Computed values

DFT-PBE run on EuPd2Ge2 [P4/nmm] finished: lattice constant a = 4.364 Å, lattice constant c = 10.28 Å, density = 8.650 g/cm³, mean distance to the nearest neighbour = 2.683 Å, shortest distance from Eu to its first shell of neighbours = 3.313 Å, longest distance from Eu to its first shell of neighbours = 3.398 Å